Formula  Symmetry  Case  Theory  QTAIM charge of V in the ground-state configuration [e]  μ(V) in the lowest-energy state [Bohr magnetons]  ΔV_rel (ground state) [Å^3]  d_min(V-Si) in the lowest-energy configuration [Å]  d_min(V-Rh) in the lowest-energy configuration [Å]
RhSi  Pnma  vanadium interstitial migration, lattice constants ordered as b < a < c  DFT-r2SCAN  0.92  0.98  19.7  2.27  2.42